| Crystal | Symmetry | System | Theory | Remark | Result |
|---|---|---|---|---|---|
| tetragonal Rh<sub>5</sub>InAl<sub>4</sub> | #123 | - | GGA-PBEsol | - | C33 288.8 GPa; C44 103.8 GPa; Poisson's ratio from the Hill-averaged bulk and shear moduli 0.289; longitudinal sound velocity v<sub>l</sub> (polycrystalline) 6.108 km s⁻¹; v<sub>t</sub> (polycrystal) 3.328 km s⁻¹; Debye temperature from elastic constants 461.2 K |
| tetragonal barium zirconium trisulfide (BaZrS<sub>3</sub>) | #140 | - | N12 | - | C33 159.7 GPa; C44 24.71 GPa; Poisson's ratio from the Hill-averaged bulk and shear moduli 0.300; longitudinal sound velocity v<sub>l</sub> (polycrystalline) 5.230 km s⁻¹; v<sub>t</sub> (polycrystal) 2.794 km s⁻¹; Debye temperature from elastic constants 321.9 K |
| tetragonal Pt<sub>6</sub>AgAuZn<sub>4</sub> | #139 | - | GGA-PBEsol | - | C33 228.2 GPa; C44 81.94 GPa; Poisson's ratio from the Hill-averaged bulk and shear moduli 0.364; longitudinal sound velocity v<sub>l</sub> (polycrystalline) 4.160 km s⁻¹; v<sub>t</sub> (polycrystal) 1.923 km s⁻¹; Debye temperature from elastic constants 264.0 K |
| tetragonal Ca<sub>2</sub>LuPt<sub>7</sub>P<sub>3</sub> | #119 | - | r²SCAN | - | C33 248.4 GPa; C44 61.23 GPa; Poisson's ratio from the Hill-averaged bulk and shear moduli 0.336; longitudinal sound velocity v<sub>l</sub> (polycrystalline) 4.340 km s⁻¹; v<sub>t</sub> (polycrystal) 2.156 km s⁻¹; Debye temperature from elastic constants 278.3 K |
| trigonal magnesium hexafluorostannate (MgSnF<sub>6</sub>) | #149 | - | PBEsol+D3(BJ) | - | C33 117.8 GPa; C44 51.87 GPa; Poisson's ratio from the Hill-averaged bulk and shear moduli 0.264; longitudinal sound velocity v<sub>l</sub> (polycrystalline) 4.912 km s⁻¹; v<sub>t</sub> (polycrystal) 2.780 km s⁻¹; Debye temperature from elastic constants 398.3 K |
| tetragonal Pt<sub>5</sub>InGe | #123 | - | r²SCAN | - | C33 283.2 GPa; C44 76.14 GPa; Poisson's ratio from the Hill-averaged bulk and shear moduli 0.350; longitudinal sound velocity v<sub>l</sub> (polycrystalline) 4.246 km s⁻¹; v<sub>t</sub> (polycrystal) 2.040 km s⁻¹; Debye temperature from elastic constants 269.0 K |
| rhombohedral CBrN | #160 | same cell size and shape as CIN | rVV10 | - | C33 38.58 GPa; C44 1.85 GPa; Poisson's ratio from the Hill-averaged bulk and shear moduli 0.166 |
| tetragonal La<sub>12</sub>Pb<sub>3</sub>Al | #123 | - | GGA-PBEsol | - | C33 68.08 GPa; C44 31.78 GPa; Poisson's ratio from the Hill-averaged bulk and shear moduli 0.272; longitudinal sound velocity v<sub>l</sub> (polycrystalline) 3.151 km s⁻¹; v<sub>t</sub> (polycrystal) 1.765 km s⁻¹; Debye temperature from elastic constants 187.1 K |
| LaCoAs | I41md | - | GGA-PBEsol | - | C33 180.7 GPa; C44 36.07 GPa; Poisson's ratio from the Hill-averaged bulk and shear moduli 0.339; longitudinal sound velocity v<sub>l</sub> (polycrystalline) 4.659 km s⁻¹; v<sub>t</sub> (polycrystal) 2.301 km s⁻¹; Debye temperature from elastic constants 285.1 K |
| CaTa7O9 | P4/mmm | on the lattice of BaTa7O9 | r²SCAN | - | C33 348.0 GPa; C44 72.26 GPa; Poisson's ratio from the Hill-averaged bulk and shear moduli 0.266; longitudinal sound velocity v<sub>l</sub> (polycrystalline) 5.756 km s⁻¹; v<sub>t</sub> (polycrystal) 3.249 km s⁻¹; Debye temperature from elastic constants 459.8 K |
| tetragonal La<sub>3</sub>Cu<sub>2</sub> | #139 | - | GGA-PBEsol | - | C33 48.69 GPa; C44 25.52 GPa; Poisson's ratio from the Hill-averaged bulk and shear moduli 0.279; longitudinal sound velocity v<sub>l</sub> (polycrystalline) 3.091 km s⁻¹; v<sub>t</sub> (polycrystal) 1.710 km s⁻¹; Debye temperature from elastic constants 194.1 K |
| tetragonal Ba<sub>2</sub>Cu<sub>2</sub>ZnO<sub>2</sub>S<sub>2</sub> | #139 | - | GGA-PBEsol | - | C33 102.4 GPa; C44 48.66 GPa; Poisson's ratio from the Hill-averaged bulk and shear moduli 0.272; longitudinal sound velocity v<sub>l</sub> (polycrystalline) 4.834 km s⁻¹; v<sub>t</sub> (polycrystal) 2.705 km s⁻¹; Debye temperature from elastic constants 350.4 K |
| trigonal TiPt<sub>2</sub>Se<sub>3</sub>Te<sub>3</sub> | #156 | - | rVV10 | - | C33 44.92 GPa; C44 21.88 GPa; Poisson's ratio from the Hill-averaged bulk and shear moduli 0.265 |
| tetragonal CsMg<sub>2</sub>Cd<sub>2</sub>As<sub>3</sub> | #115 | - | HSE06 | - | C33 39.44 GPa; C44 9.71 GPa; Poisson's ratio from the Hill-averaged bulk and shear moduli 0.250; longitudinal sound velocity v<sub>l</sub> (polycrystalline) 3.282 km s⁻¹; v<sub>t</sub> (polycrystal) 1.896 km s⁻¹; Debye temperature from elastic constants 207.2 K |
| tetragonal Rb<sub>2</sub>CdTiO<sub>4</sub> | #82 | same cell size and shape as K<sub>2</sub>CdTiO<sub>4</sub> | HSE06 | doubtful: it relaxed to a cell whose proportions differ from the given one's by over 8% | C33 53.59 GPa; C44 19.89 GPa; Poisson's ratio from the Hill-averaged bulk and shear moduli 0.414; longitudinal sound velocity v<sub>l</sub> (polycrystalline) 4.002 km s⁻¹; v<sub>t</sub> (polycrystal) 1.536 km s⁻¹; Debye temperature from elastic constants 198.5 K |
| tetragonal K<sub>2</sub>HgGeSe<sub>4</sub> | #121 | - | r²SCAN | - | C33 73.63 GPa; C44 8.69 GPa; Poisson's ratio from the Hill-averaged bulk and shear moduli 0.279; longitudinal sound velocity v<sub>l</sub> (polycrystalline) 2.872 km s⁻¹; v<sub>t</sub> (polycrystal) 1.590 km s⁻¹; Debye temperature from elastic constants 173.6 K |